Compound & Symmetry & Case & Method & Result \\
\hline
WTiMo2Te8 & P-6m2 & neutral W vacancy, 48-atom cell & r2SCAN+rVV10 & electronic DOS in a window of about ±0.4 eV centered on the Fermi energy 0.350 states/eV per atom \\
Ba$_{3}$Au$_{4}$Al$_{4}$ & I$\bar{4}$2m & - & HSE06 & electronic DOS in a window of about ±0.4 eV centered on the Fermi energy 0.594 states/eV per atom \\
ScAl$_{2}$Si & I$\bar{4}$m2 & Pb substitutional on Si, x_Pb = 20% & HSE12 & electronic DOS in a window of about ±0.4 eV centered on the Fermi energy 0.286 states/eV per atom \\
Sr$_{3}$Ni$_{4}$Cu$_{4}$ & I$\bar{4}$2m & - & HSE06 & electronic DOS in a window of about ±0.4 eV centered on the Fermi energy 0.244 states/eV per atom \\
Sr$_{2}$In$_{2}$Bi$_{2}$As & C2/m & neutral vacancy on the As sublattice, supercell size: 28 atoms & HSE06 & electronic DOS in a window of about ±0.4 eV centered on the Fermi energy 0.326 states/eV per atom \\
Ba$_{2}$Mg$_{6}$Sn$_{3}$ & P31m & Mn substitutional on Mg (7-fold site), site fraction 1/18 & PBEsol & electronic DOS in a window of about ±0.4 eV centered on the Fermi energy 0.393 states/eV per atom; spin polarization near E$_{F}$ -2.06 %; total magnetic moment per cell 3.822 Bohr magnetons; highest spin magnetic moment among all atomic sites 4.045 Bohr magnetons \\
Pd$_{6}$InSb & I4/mmm & - & r²SCAN & electronic DOS in a window of about ±0.4 eV centered on the Fermi energy 0.459 states/eV per atom \\
Co$_{3}$Si & P6$_{3}$/mmc & As substitutional on Co, site fraction 1/18 & HSE06 & electronic DOS in a window of about ±0.4 eV centered on the Fermi energy 0.416 states/eV per atom \\